- tetragonal BaIr$_{2}$P$_{2}$ in No. 139: phonons alone in PBEsol, at 300 K electron mean free path at room temperature 4.4 nm
- KIn4 in I4/mmm: phonons alone in PBEsol, at 300 K electron mean free path at room temperature 10.8 nm